First-principles data

crystal & case & functional & transition-state Bader charge of the reacting Ru atom [e] & transition-state Bader charge of the reacting C atom [e] & transition-state Bader charge of the reacting H atom [e] \\
\hline
clean (0001) surface of ruthenium & reaction NiCp2 → C10H9Ni* + H* (by C-H scission; NiCp2 = bis(cyclopentadienyl)nickel) at a full inhibitor layer of aniline (bound by aniline → C6H6N* + ½ H2; 1.9 per nm²), less one molecule per cell,, 1.57 nm² cell & r2SCAN+rVV10 & 0.10 & -0.26 & -0.05 \\